BaMg5Ga2 (space group Immm) by vdW-DF-cx → density of states N(E) averaged over approximately E_F ± 0.4 eV 0.400 states/eV per atom